{"compound": "Mn2Fe5(201) surface", "space_group": "P-1", "method": "DFT-r2SCAN", "specific surface energy [J/m2]": 2.21}
{"compound": "Hf3SiC2", "space_group": "P63/mmc", "method": "DFT-r2SCAN", "bulk modulus K [GPa]": 190}
{"compound": "Li6Nb4Mn5H30", "space_group": "I4", "method": "DFT-r2SCAN", "computed energy gap [eV]": 0.08}
{"compound": "Ca2RuO5", "space_group": "C2/c", "method": "DFT-r2SCAN", "formation enthalpy [eV atom⁻¹]": -2.14}
{"compound": "FeAlSb", "space_group": "P3m1", "method": "r²SCAN+rVV10", "volume per atom [Å³ per atom]": 21.6}
{"compound": "MgMn2Zn", "space_group": "Fm-3m", "method": "DFT-r2SCAN", "crystal density [g/cm³]": 5.34, "energy relative to the most stable decomposition products [meV per atom]": 78, "cohesive energy Ec [eV atom⁻¹]": 2.41, "electronic density of states at the Fermi level N(EF) [per eV per atom]": 0.31}
{"compound": "Sr2Mg2SiN4", "space_group": "P-1", "method": "DFT-r2SCAN", "volume per atom [Å³ per atom]": 14.6}
{"compound": "Zr2Ti6CrMn6Fe9(21-31) surface", "space_group": "R-3m", "method": "DFT-r2SCAN", "specific surface energy [J/m2]": 2.45}
{"compound": "RbFeSiO4", "space_group": "C2", "method": "DFT-r2SCAN", "site magnetic moment (max.) [Bohr magnetons]": 3.49, "magnetic polarization J [T]": 0.00, "ferromagnetic stabilization energy relative to the lowest competing magnetic order [meV per magnetic atom]": -419}
{"compound": "LaTh2Mn3C6", "space_group": "Amm2", "method": "DFT-r2SCAN", "modulus of rigidity [GPa]": 89, "E-modulus [GPa]": 223}
{"compound": "LiCoCr4S8(210) surface", "space_group": "F-43m", "method": "DFT-r2SCAN", "specific surface energy [J/m2]": 0.80}
{"compound": "Co3Si", "space_group": "Cmcm", "method": "DFT-r2SCAN", "magnetization M [μ_B/atom]": 0.85}
{"compound": "CoGeMoSe6", "space_group": "P3m1", "method": "r²SCAN+rVV10", "crystal density [g/cm³]": 6.37, "energy relative to the most stable decomposition products [meV per atom]": 107, "cohesive energy Ec [eV atom⁻¹]": 3.84, "electronic density of states at the Fermi level N(EF) [per eV per atom]": 0.30}
{"compound": "orthorhombic-II ZrO2", "method": "AFQMC on the volume (against r²SCAN)", "ΔV/V (AFQMC − DFT) [%]": -1.2}
{"compound": "Ta3O4N", "space_group": "C2/m", "method": "DFT-r2SCAN", "volume per atom [Å³ per atom]": 12.2}
{"compound": "Co2PdPtGe2", "space_group": "Amm2", "system": "double counting: fixed, bands: r2scan, kelvin: 600", "method": "r²SCAN+DMFT at 600 K with a fixed double counting", "magnetic-ion character at the poorer band edge in DMFT, set to 0 if gapless or if a wide band determines the gap [%]": 0.00}